{"formula": "Pd2AuZn3", "sg": "P4/mmm", "xc": "DFT-PBEsol", "bulk modulus [GPa]": 156}
{"formula": "InAlMg₆Sr", "sg": "P4mm", "xc": "MACE-MPA-0 (machine-learned potential)", "bulk modulus [GPa]": 36}
{"formula": "Cr2ZrS4", "sg": "C2/m", "xc": "PET-OMat-S (machine-learned potential)", "bulk modulus [GPa]": 69}
{"formula": "Ag₃CuTi₄Zr₄", "sg": "I4mm", "xc": "DFT-PBEsol", "bulk modulus [GPa]": 119}
{"formula": "NiHf₄Ge", "sg": "I422", "xc": "PET-OMat-S (machine-learned potential)", "bulk modulus [GPa]": 118}
{"formula": "Ni₂Ru₄Lu₅Y", "sg": "I4/mmm", "xc": "DFT-PBEsol", "bulk modulus [GPa]": 125}
{"formula": "Ca2AlNbO6", "sg": "P21/c", "xc": "MACE-MPA-0 (machine-learned potential)", "bulk modulus [GPa]": 169}
{"formula": "CuMg₂As₂O₈", "sg": "P1̄", "xc": "SevenNet-l3i5 (machine-learned potential)", "bulk modulus [GPa]": 68}
{"formula": "BaSrCuSi2O7", "sg": "P21", "xc": "DFT-HSE06", "bulk modulus [GPa]": 92}
{"formula": "PtNi2Cu4", "sg": "R3m", "xc": "EAM (force field)", "bulk modulus [GPa]": 140}
{"formula": "InAu₄Sr", "sg": "F4̄3m", "xc": "WC", "bulk modulus [GPa]": 98}
{"formula": "ordered Ta₀.₅Nb₁.₅MnRu₃", "sg": "I4mm", "xc": "MACE-MPA-0 (machine-learned potential)", "bulk modulus [GPa]": 213}
{"formula": "GaZnPdRh", "sg": "F4̄3m", "xc": "DFT-PBEsol", "bulk modulus [GPa]": 191}
{"formula": "Te₅S", "sg": "P1", "xc": "PET-OMAD-S+D3(BJ) (machine-learned potential)", "bulk modulus [GPa]": 43}
{"formula": "PbSiGe₆", "sg": "I4̄", "xc": "GFN1-xTB (tight binding)", "bulk modulus [GPa]": 66}
{"formula": "AgPtCu10", "sg": "I4/mmm", "xc": "SevenNet-0 (machine-learned potential)", "bulk modulus [GPa]": 139}